r²SCAN predicts that the Σ = 5 (310) symmetric tilt boundary about [001] in fcc copper decorated with substitutional phosphorus (one P atom per 0.20 nm² of boundary, pulled along its normal at 0 K with the lateral lattice held, 40-site bicrystal 3.6 Å across at its narrowest with boundaries 12 Å apart, strain counted from the clean bicrystal's length) (remark: not fully relaxed) has a maximum void radius (center to nearest nucleus) at 21% strain of 3.1 angstrom and a max. lateral slip, neighbouring atoms, 21% strain of 2.1 angstrom.